Calculated properties

gas-phase dissociative ionization e⁻ + GaH2(NMe3) → GaH(NMe3)⁺ + H + 2 e⁻ by PBE0-D3(BJ)//ωB97X-D3(BJ) (remark: not checked against measurements) => reaction threshold energy from thermochemistry at 0 K 8.56 eV
O⁻ formation from gaseous PtOBr2 by electron-induced ion-pair dissociation, leaving PtBr2⁺ by CCSD(T)//ωB97X-D3(BJ) (remark: not checked against measurements; a ground state's spin is unsure) => reaction threshold energy from thermochemistry at 0 K 11.18 eV
the gas-phase dissociative ionization e⁻ + ZnH(iPr) → ZnH⁺ + iPr + 2 e⁻ by r2SCAN-D4//ωB97X-D3(BJ) (remark: not checked against measurements) => reaction threshold energy from thermochemistry at 0 K 10.49 eV
the gas-phase ion-pair formation e⁻ + PH2(CF3) → PH(CF3)⁺ (rearranged) + H⁻ + e⁻ by CCSD(T)//ωB97X-D3(BJ) (remark: not checked against measurements) => reaction threshold energy from thermochemistry at 0 K 11.17 eV
gas-phase ion-pair formation e⁻ + InCl2(NMe3) → InCl2⁻ + NMe3⁺ + e⁻ by r2SCAN-D4//ωB97X-D3(BJ) (remark: not checked against measurements) => reaction threshold energy from thermochemistry at 0 K 5.41 eV
gas-phase dissociative electron attachment e⁻ + SiH2(NMe2) → SiH(NMe2)⁻ + H by CCSD(T)//ωB97X-D3(BJ) (remark: not checked against measurements) => reaction threshold energy from thermochemistry at 0 K 2.04 eV
the gas-phase dissociative electron attachment e⁻ + MnMe(CO)3 → MnMe(CO)2⁻ + CO by PBE0-D3(BJ)//ωB97X-D3(BJ) (remark: not checked against measurements; the double hybrid and the other functionals disagree; a ground state's spin is unsure) => reaction threshold energy from thermochemistry at 0 K -0.60 eV
the gas-phase dissociative ionization e⁻ + Sb(OEt)3 → Sb(OEt)2⁺ + OEt + 2 e⁻ by PBE0-D3(BJ)//ωB97X-D3(BJ) (remark: not checked against measurements; a structure keeps a stray imaginary mode) => reaction threshold energy from thermochemistry at 0 K 9.84 eV
gas-phase dissociative electron attachment e⁻ + GeH3(vinyl) → GeH2(vinyl)⁻ + H by PBE0-D3(BJ)//ωB97X-D3(BJ) (remark: not checked against measurements) => reaction threshold energy from thermochemistry at 0 K 1.86 eV
gas-phase ion-pair formation e⁻ + SiH(NMe2)3 → SiH(NMe2)2⁺ + NMe2⁻ + e⁻ by r2SCAN-D4//ωB97X-D3(BJ) (remark: not checked against measurements) => reaction threshold energy from thermochemistry at 0 K 8.88 eV
the gas-phase dissociative electron attachment e⁻ + OsMe → Os + CH3⁻ by PBE0-D3(BJ)//ωB97X-D3(BJ) (remark: not checked against measurements) => reaction threshold energy from thermochemistry at 0 K 2.69 eV
process SnI2(g) + e⁻ → SnI(g) + I⁺(g) + 2e⁻ by r2SCAN-D4//ωB97X-D3(BJ) (remark: not checked against measurements) => reaction threshold energy from thermochemistry at 0 K 13.05 eV
Br⁻ formation from gaseous AlBr3(C2H4) by electron-induced ion-pair dissociation, leaving AlBr2(C2H4)⁺ by PBE0-D3(BJ)//ωB97X-D3(BJ) (remark: not checked against measurements) => reaction threshold energy from thermochemistry at 0 K 7.46 eV
reaction BH2(AsH3)(g) + e⁻ → BH2⁻(g) + AsH3⁺(g) + e⁻ by PBE0-D3(BJ)//ωB97X-D3(BJ) (remark: not checked against measurements; a ground state's spin is unsure; the neutral has a lower form) => reaction threshold energy from thermochemistry at 0 K 10.54 eV
the gas-phase ion-pair formation e⁻ + MnCp(NH2) → Mn(NH2)⁺ + Cp⁻ + e⁻ by ωB97M-V//ωB97X-D3(BJ) (remark: not checked against measurements) => reaction threshold energy from thermochemistry at 0 K 8.65 eV
Os⁻ + F channel of DEA to gaseous OsF by PBE0-D3(BJ)//ωB97X-D3(BJ) (remark: not checked against measurements; includes a large, rough spin-orbit shift) => reaction threshold energy from thermochemistry at 0 K 3.41 eV
gas-phase dissociative electron attachment e⁻ + Al(iPr) → Al⁻ + iPr by PBE0-D3(BJ)//ωB97X-D3(BJ) (remark: not checked against measurements) => reaction threshold energy from thermochemistry at 0 K 1.91 eV
loss of I⁻ from AsI3 on gas-phase electron attachment to leave neutral AsI2 by CCSD(T)//ωB97X-D3(BJ) (remark: not checked against measurements) => reaction threshold energy from thermochemistry at 0 K -1.15 eV
the gas-phase dissociative electron attachment e⁻ + CaCl2 → CaCl + Cl⁻ by ωB97M-V//ωB97X-D3(BJ) (remark: not checked against measurements) => reaction threshold energy from thermochemistry at 0 K 1.43 eV
gas-phase dissociative electron attachment e⁻ + Ni(acac) → Ni⁻ + acac, acac: acetylacetonato by PBE0-D3(BJ)//ωB97X-D3(BJ) (remark: not checked against measurements) => reaction threshold energy from thermochemistry at 0 K 2.90 eV
gas-phase dissociative ionization e⁻ + AlMe2(CH2SiMe3) → AlMe2 + CH2SiMe3⁺ (rearranged) + 2 e⁻ by B2GP-PLYP-D3(BJ)//ωB97X-D3(BJ) (remark: not checked against measurements) => reaction threshold energy from thermochemistry at 0 K 10.02 eV
the gas-phase dissociative ionization e⁻ + BF(OH2) → BF + H2O⁺ + 2 e⁻ by B2GP-PLYP-D3(BJ)//ωB97X-D3(BJ) (remark: not checked against measurements; the neutral has a lower form) => reaction threshold energy from thermochemistry at 0 K 12.52 eV
gas-phase dissociative ionization e⁻ + GeMe(NH2)2 → GeMe(NH2) + NH2⁺ + 2 e⁻ by r2SCAN-D4//ωB97X-D3(BJ) (remark: not checked against measurements) => reaction threshold energy from thermochemistry at 0 K 13.00 eV
the gas-phase dissociative electron attachment e⁻ + CoCp(N2) → Co(N2) + Cp⁻ by PBE0-D3(BJ)//ωB97X-D3(BJ) (remark: not checked against measurements; a ground state's spin is unsure) => reaction threshold energy from thermochemistry at 0 K 1.96 eV
gas-phase dissociative electron attachment e⁻ + YCl3(NHMe2) → YCl2(NHMe2)⁻ + Cl by B2GP-PLYP-D3(BJ)//ωB97X-D3(BJ) (remark: not checked against measurements) => reaction threshold energy from thermochemistry at 0 K 5.07 eV
dissociative electron capture by gaseous Co(SiCl3)(CO)4 to form the Co(SiCl3)(CO)3⁻ anion and neutral CO by r2SCAN-D4//ωB97X-D3(BJ) (remark: not checked against measurements; the double hybrid and the other functionals disagree) => reaction threshold energy from thermochemistry at 0 K -1.30 eV
the gas-phase dissociative electron attachment e⁻ + GeH(OH)2 → Ge(OH)2 + H⁻ by B2GP-PLYP-D3(BJ)//ωB97X-D3(BJ) (remark: not checked against measurements) => reaction threshold energy from thermochemistry at 0 K 0.51 eV
gas-phase dissociative ionization e⁻ + SnMeF → SnF + CH3⁺ + 2 e⁻ by r2SCAN-D4//ωB97X-D3(BJ) (remark: not checked against measurements) => reaction threshold energy from thermochemistry at 0 K 12.39 eV
Mo(CO)4(N2)⁺ + CO + 2e⁻ channel in electron ionization of gas-phase Mo(CO)5(N2) by ωB97M-V//ωB97X-D3(BJ) (remark: not checked against measurements; far from the other functionals) => reaction threshold energy from thermochemistry at 0 K 9.17 eV
F⁻ formation from gaseous SiF3Cl by electron-induced ion-pair dissociation, leaving SiF2Cl⁺ by ωB97M-V//ωB97X-D3(BJ) (remark: not checked against measurements) => reaction threshold energy from thermochemistry at 0 K 12.02 eV
gas-phase dissociative ionization e⁻ + nacnac → CH3NC(CH3)CHC(CH3)N + CH3⁺ + 2 e⁻, parent molecule: the neutral radical of the N,N'-dimethyl-2,4-pentanediiminato ligand by r2SCAN-D4//ωB97X-D3(BJ) (remark: not checked against measurements) => reaction threshold energy from thermochemistry at 0 K 12.88 eV
gas-phase electron-impact dissociative ionization SnOCl2 + e⁻ → SnOCl⁺ (rearranged) + Cl + 2e⁻ by PBE0-D3(BJ)//ωB97X-D3(BJ) (remark: not checked against measurements) => reaction threshold energy from thermochemistry at 0 K 11.48 eV